Computed values

## HfSc3Tl3S8 (R-3m, #166)
r2SCAN meta-GGA results
enthalpy of formation: -1.65 eV per atom